{"formula": "Ga-substituted Si3Ge (P-4m2, 3.12% of Ge atoms replaced, dopant density 3.8×10²⁰ cm⁻³)", "case": "ordered alloy, periodic array of neutral dopants, at the undoped r2SCAN lattice, no spin-orbit coupling", "xc": "TASK on r2SCAN geometries", "remark": "not checked against measurements", "no. of itinerant holes per dopant atom": 1}
{"formula": "F-43m InAs host with carbon incorporated at 3.7% of the arsenic lattice positions (6.6×10²⁰ cm⁻³)", "case": "periodic array of neutral dopants, at the undoped r2SCAN+rVV10 lattice, no spin-orbit coupling", "xc": "HSE06 on r2SCAN geometries", "remark": "not checked against measurements", "no. of itinerant holes per dopant atom": 1, "calculated band gap Eg of the undoped host [eV]": 0.399}
{"formula": "F-43m SiGe host with boron incorporated at 1.56% of the silicon lattice positions (3.7×10²⁰ cm⁻³)", "case": "ordered alloy, periodic array of neutral dopants, at the undoped r2SCAN lattice, no spin-orbit coupling", "xc": "r2SCAN meta-GGA", "remark": "not checked against measurements", "no. of itinerant holes per dopant atom": 1}
{"formula": "heavily silicon-doped InAs (F-43m, 1.1×10²¹ dopant atoms/cm³ on 6.25% of the arsenic sites)", "case": "periodic array of neutral dopants, at the undoped r2SCAN+rVV10 lattice, no spin-orbit coupling", "xc": "LAK on r2SCAN geometries", "remark": "not checked against measurements", "no. of itinerant holes per dopant atom": 1}
{"formula": "F-43m InAs host with cadmium incorporated at 3.7% of the indium lattice positions (6.6×10²⁰ cm⁻³)", "case": "periodic array of neutral dopants, at the undoped r2SCAN+rVV10 lattice, no spin-orbit coupling", "xc": "HSE06 on r2SCAN geometries", "remark": "not checked against measurements", "no. of itinerant holes per dopant atom": 1, "calculated band gap Eg of the undoped host [eV]": 0.394}
{"formula": "4H-SiC (space group P6₃mc) with 1.56% of the Si atoms replaced by B (7.6×10²⁰ cm⁻³)", "case": "periodic array of neutral dopants, site beside 4 C (hexagonal), at the undoped r2SCAN lattice, site symmetry 3m, no spin-orbit coupling", "xc": "HSE06 on r2SCAN geometries", "remark": "not checked against measurements; another form is close in energy, and other methods may prefer it", "no. of itinerant holes per dopant atom": 1}
{"formula": "aluminum-doped 4H-SiC (P6_3mc) containing 1.3×10²¹ cm⁻³ of substitutional Al_Si (2.78% of that sublattice)", "case": "periodic array of neutral dopants, site beside 4 C (hexagonal), at the undoped r2SCAN lattice, site symmetry 3m, no spin-orbit coupling", "xc": "LAK on r2SCAN geometries", "remark": "not checked against measurements; another form is close in energy, and other methods may prefer it", "no. of itinerant holes per dopant atom": 1}
{"formula": "SiGe (F-43m) with In on 3.7% of the Si sites (8.7×10²⁰ cm⁻³)", "case": "ordered alloy, periodic array of neutral dopants, at the undoped r2SCAN lattice, no spin-orbit coupling", "xc": "r2SCAN meta-GGA", "remark": "not checked against measurements", "no. of itinerant holes per dopant atom": 1}
{"formula": "Si3Ge (P-4m2) with In on 1.04% of the Si sites (3.8×10²⁰ cm⁻³)", "case": "ordered alloy, periodic array of neutral dopants, site beside 2 Si and 2 Ge, at the undoped r2SCAN lattice, site symmetry mm2, no spin-orbit coupling", "xc": "LAK on r2SCAN geometries", "remark": "not checked against measurements; another form is close in energy, and other methods may prefer it", "no. of itinerant holes per dopant atom": 1}
{"formula": "F-43m GaAs host with cadmium incorporated at 1.56% of the gallium lattice positions (3.4×10²⁰ cm⁻³)", "case": "periodic array of neutral dopants, at the undoped r2SCAN lattice, no spin-orbit coupling", "xc": "r2SCAN meta-GGA", "remark": "not checked against measurements", "no. of itinerant holes per dopant atom": 1}
{"formula": "heavily magnesium-doped GaAs (F-43m, 1.4×10²¹ dopant atoms/cm³ on 6.25% of the gallium sites)", "case": "periodic array of neutral dopants, at the undoped r2SCAN lattice, no spin-orbit coupling", "xc": "HSE06 on r2SCAN geometries", "remark": "not checked against measurements", "no. of itinerant holes per dopant atom": 1, "calculated band gap Eg of the undoped host [eV]": 1.300}
{"formula": "2H-WS2:P (P63/mmc, [P] = 7.7×10²⁰ cm⁻³, 2.08% of S sites)", "case": "bulk layered crystal, periodic array of neutral dopants, at the undoped r2SCAN+rVV10 lattice, no spin-orbit coupling", "xc": "TASK on r2SCAN+rVV10 geometries", "remark": "not checked against measurements", "no. of itinerant holes per dopant atom": 1}
{"formula": "boron-doped 4H-SiC (P6_3mc) containing 3.0×10²¹ cm⁻³ of substitutional B_Si (6.25% of that sublattice)", "case": "periodic array of neutral dopants, site beside 4 C (hexagonal), at the undoped r2SCAN lattice, site symmetry 3m, no spin-orbit coupling", "xc": "LAK on r2SCAN geometries", "remark": "not checked against measurements; another form is close in energy, and other methods may prefer it", "no. of itinerant holes per dopant atom": 1}
{"formula": "2H-WS2:Nb (P63/mmc, [Nb] = 5.7×10²⁰ cm⁻³, 3.12% of W sites)", "case": "bulk layered crystal, periodic array of neutral dopants, at the undoped r2SCAN+rVV10 lattice, no spin-orbit coupling", "xc": "LAK on r2SCAN+rVV10 geometries", "remark": "not checked against measurements", "no. of itinerant holes per dopant atom": 1}
{"formula": "Si3Ge (P-4m2) with B on 3.12% of the Ge sites (3.8×10²⁰ cm⁻³)", "case": "ordered alloy, periodic array of neutral dopants, at the undoped r2SCAN lattice, no spin-orbit coupling", "xc": "r2SCAN meta-GGA", "remark": "not checked against measurements", "no. of itinerant holes per dopant atom": 1}
{"formula": "F-43m SiGe host with thallium incorporated at 3.12% of the silicon lattice positions (7.3×10²⁰ cm⁻³)", "case": "ordered alloy, periodic array of neutral dopants, at the undoped r2SCAN lattice, no spin-orbit coupling", "xc": "r2SCAN meta-GGA", "remark": "not checked against measurements", "no. of itinerant holes per dopant atom": 1}
{"formula": "F-43m SiGe host with thallium incorporated at 3.12% of the germanium lattice positions (7.3×10²⁰ cm⁻³)", "case": "ordered alloy, periodic array of neutral dopants, at the undoped r2SCAN lattice, no spin-orbit coupling", "xc": "LAK on r2SCAN geometries", "remark": "not checked against measurements", "no. of itinerant holes per dopant atom": 1}
{"formula": "SiGe (F-43m) with B on 3.12% of the Ge sites (7.3×10²⁰ cm⁻³)", "case": "ordered alloy, periodic array of neutral dopants, at the undoped r2SCAN lattice, no spin-orbit coupling", "xc": "HSE06 on r2SCAN geometries", "remark": "not checked against measurements", "no. of itinerant holes per dopant atom": 1, "calculated band gap Eg of the undoped host [eV]": 1.091}
{"formula": "heavily boron-doped Si3Ge (P-4m2) with 12.5% germanium-site substitution (1.5×10²¹ cm⁻³)", "case": "ordered alloy, periodic array of neutral dopants, at the undoped r2SCAN lattice, no spin-orbit coupling", "xc": "HSE06 on r2SCAN geometries", "remark": "not checked against measurements", "no. of itinerant holes per dopant atom": 1, "calculated band gap Eg of the undoped host [eV]": 0.905}
{"formula": "heavily thallium-doped SiGe (F-43m, 1.5×10²¹ dopant atoms/cm³ on 6.25% of the germanium sites)", "case": "ordered alloy, periodic array of neutral dopants, at the undoped r2SCAN lattice, no spin-orbit coupling", "xc": "TASK on r2SCAN geometries", "remark": "not checked against measurements", "no. of itinerant holes per dopant atom": 1}
{"formula": "2H-WS2 (P63/mmc) with As on 1.56% of the S sites (5.7×10²⁰ cm⁻³)", "case": "bulk layered crystal, periodic array of neutral dopants, at the undoped r2SCAN+rVV10 lattice, no spin-orbit coupling", "xc": "TASK on r2SCAN+rVV10 geometries", "remark": "not checked against measurements", "no. of itinerant holes per dopant atom": 1}
{"formula": "2H-WS2:V (P63/mmc, 12.5% W-site substitution, [V] = 2.3×10²¹ cm⁻³)", "case": "bulk layered crystal, periodic array of neutral dopants, at the undoped r2SCAN+rVV10 lattice, no spin-orbit coupling", "xc": "HSE06 on r2SCAN+rVV10 geometries", "remark": "not checked against measurements", "no. of itinerant holes per dopant atom": 1, "calculated band gap Eg of the undoped host [eV]": 1.576}
{"formula": "Ga-substituted Si3Ge (P-4m2, 2.08% of Ge atoms replaced, dopant density 2.5×10²⁰ cm⁻³)", "case": "ordered alloy, periodic array of neutral dopants, at the undoped r2SCAN lattice, no spin-orbit coupling", "xc": "TASK on r2SCAN geometries", "remark": "not checked against measurements", "no. of itinerant holes per dopant atom": 1}
{"formula": "Si (Fd-3m) with B on 1.85% of the Si sites (9.2×10²⁰ cm⁻³)", "case": "periodic array of neutral dopants, at the undoped r2SCAN lattice, no spin-orbit coupling", "xc": "r2SCAN meta-GGA", "remark": "not checked against measurements", "no. of itinerant holes per dopant atom": 1}